Calculated properties

Calculations on V randomly substituted for W in wolfram (W) (space group Im-3m, No. 229) (25.0 defects per 100 lattice sites) with LDA on PBEsol geometries yield a Fermi-level DOS per atom of 0.43 states/(eV atom).